At the r2SCAN meta-GGA level, Ca3Ga2Si3 (space group Cmcm) shows a ⟨V_Bader⟩(Ca) of 14.6 Å3, a ⟨V_Bader⟩(Ga) of 24.0 Å3 and a ⟨V_Bader⟩(Si) of 28.2 Å3. According to r2SCAN meta-GGA, tetragonal TiPd5In4 (space group P4/mmm) has a ⟨V_Bader⟩(Ti) of 9.8 Å3, a ⟨V_Bader⟩(Pd) of 18.9 Å3 and a ⟨V_Bader⟩(In) of 16.7 Å3. According to r2SCAN meta-GGA, trigonal Ho2CF2 (space group P-3m1) has a ⟨V_Bader⟩(Ho) of 14.0 Å3, a ⟨V_Bader⟩(C) of 18.9 Å3 and a ⟨V_Bader⟩(F) of 12.3 Å3. At the r²SCAN+rVV10 level, Sr8AuBi5 (space group I-4) shows a ⟨V_Bader⟩(Sr) of 22.1 Å3, a ⟨V_Bader⟩(Au) of 46.7 Å3 and a ⟨V_Bader⟩(Bi) of 56.8 Å3. According to r2SCAN meta-GGA, monoclinic Sc3Co2Sn4 (space group C2/m) has a ⟨V_Bader⟩(Sc) of 12.6 Å3, a ⟨V_Bader⟩(Co) of 16.1 Å3 and a ⟨V_Bader⟩(Sn) of 28.5 Å3. According to r²SCAN+U, rhombohedral SrCr2SnO6 (space group R3) has a ⟨V_Bader⟩(Sr) of 14.9 Å3, a ⟨V_Bader⟩(Cr) of 7.9 Å3, a ⟨V_Bader⟩(Sn) of 11.0 Å3 and a ⟨V_Bader⟩(O) of 12.2 Å3. According to r2SCAN meta-GGA, orthorhombic PtCuAl (space group Fdd2) has a ⟨V_Bader⟩(Pt) of 22.5 Å3, a ⟨V_Bader⟩(Cu) of 12.5 Å3 and a ⟨V_Bader⟩(Al) of 5.6 Å3. At the r2SCAN meta-GGA level, monoclinic RbLiBeCl4 (space group P21/m) shows a ⟨V_Bader⟩(Rb) of 28.5 Å3, a ⟨V_Bader⟩(Li) of 3.8 Å3, a ⟨V_Bader⟩(Be) of 1.8 Å3 and a ⟨V_Bader⟩(Cl) of 32.5 Å3. According to r2SCAN meta-GGA, tetragonal MgZr2In2 (space group P4/mbm) has a ⟨V_Bader⟩(Mg) of 8.2 Å3, a ⟨V_Bader⟩(Zr) of 19.7 Å3 and a ⟨V_Bader⟩(In) of 33.1 Å3. According to r2SCAN meta-GGA, cubic AlCr2S4 (space group Fd-3m) has a ⟨V_Bader⟩(Al) of 5.8 Å3, a ⟨V_Bader⟩(Cr) of 10.1 Å3 and a ⟨V_Bader⟩(S) of 25.2 Å3. According to r2SCAN meta-GGA, Mn2ZrS4 (space group P4122) has a ⟨V_Bader⟩(Mn) of 12.7 Å3, a ⟨V_Bader⟩(Zr) of 12.5 Å3 and a ⟨V_Bader⟩(S) of 27.1 Å3. According to r2SCAN meta-GGA, tetragonal ordered Ba0.75Sr0.25F2 (space group I4/mmm) has a ⟨V_Bader⟩(Ba) of 24.0 Å3, a ⟨V_Bader⟩(Sr) of 17.1 Å3 and a ⟨V_Bader⟩(F) of 16.4 Å3. At the r²SCAN+rVV10 level, triclinic C10H10BrO5P (space group P-1) shows a ⟨V_Bader⟩(C) of 10.2 Å3, a ⟨V_Bader⟩(H) of 4.4 Å3, a ⟨V_Bader⟩(P) of 3.6 Å3, a ⟨V_Bader⟩(O) of 16.7 Å3 and a ⟨V_Bader⟩(Br) of 34.9 Å3. According to r²SCAN+rVV10, monoclinic Ba6PtS5 (space group C2/m) has a ⟨V_Bader⟩(Ba) of 27.5 Å3, a ⟨V_Bader⟩(Pt) of 40.1 Å3 and a ⟨V_Bader⟩(S) of 37.0 Å3. At the r²SCAN+rVV10 level, orthorhombic BiInSe3 (space group Pnma) shows a ⟨V_Bader⟩(Bi) of 25.9 Å3, a ⟨V_Bader⟩(In) of 16.9 Å3 and a ⟨V_Bader⟩(Se) of 31.3 Å3. At the r²SCAN+rVV10 level, monoclinic Ba2Ag2Se3 (space group C2/m) shows a ⟨V_Bader⟩(Ag) of 21.6 Å3, a ⟨V_Bader⟩(Ba) of 27.0 Å3 and a ⟨V_Bader⟩(Se) of 33.0 Å3.